First-principles data

| formula | system | method | remark | lowest unoccupied level of the slab (after the step, with any gaseous product gone, relative to vacuum) [eV] |
|---|---|---|---|---|
| amorphous SiO2 with a surface OH density of 4.1 nm⁻² | reaction O-H* + O-Ga(NMe2)2* → (O)2Ga(NMe2)* + HNMe2 (later ligand exchange; following O-H* + Ga(NMe2)3 → O-Ga(NMe2)2* + HNMe2; the grafted Ga is bonded to one O and one OH of the surface), 1.45 nm² cell | HSE06-D3(BJ)//r²SCAN+rVV10 | one patch of a glass that a learned potential made; the starting surface has a lower form | -1.97 |
| hydroxylated monoclinic HfO2(001), with 7.6 bridging OH per nm² | reaction O-H* + O-InMe2* → (O)2InMe* + CH4 (later ligand exchange; following O-H* + InMe3 → O-InMe2* + CH4; the grafted In is bonded to two O of the surface), 1.06 nm² cell | HSE06-D3(BJ)//r²SCAN+rVV10 | - | -1.42 |
| 4H-SiC(0001) surface with each topmost Si atom terminated by one H atom | etch step (*C)3Si• + COF2(g) → (*C)3SiF + COF(g) (the dangling bond taking F from COF2), 0.98 nm² cell | HSE06-D3(BJ)//r²SCAN+rVV10 | on the hexagonally stacked one of this polytype's two terraces | -3.29 |
| Si(100)-2×1 surface with one OH and one H per dimer and all OH groups aligned on one side of the row | reaction O-H* + Si2Cl6 → O-Si(SiCl3)Cl2* + HCl (first ligand exchange; SiCl3 = trichlorosilyl), 1.18 nm² cell | HSE06-D3(BJ)//r²SCAN+rVV10 | its k-points omit Γ, so the gap may be too wide | -3.49 |
| otherwise pristine GaP(110) surface | reaction Ga(C2H5)2* → GaC2H5* + H* + C2H4(g) (β-hydride elimination; the group's β H atom goes to a surface Ga atom that is three or more bonds from its site) at two bonded surface atoms (Ga-H and P-Ga(C2H5)2), 1.25 nm² cell | r²SCAN+rVV10 | its k-points omit Γ, so the gap may be too wide | -3.36 |
| Si0.5Ge0.5(100)-(2×1), with one H on each dimer atom | etch step (*Ge)(*Si)GeF2 + HF(g) + H2O(g) → (*Si)GeF3 + *GeH + H2O(g) (HF breaking the Ge-Ge back bond, with H2O as the proton's relay; once the site has reacted with 1 HF), at the Ge that starts bonded to F at 1.75, F at 1.77, Si at 2.39 and Ge at 2.42 Å, whose 2.42 Å bond breaks, 1.22 nm² cell | r²SCAN+rVV10 | its k-points omit Γ, so the gap may be too wide; one random arrangement of the alloy | -3.84 |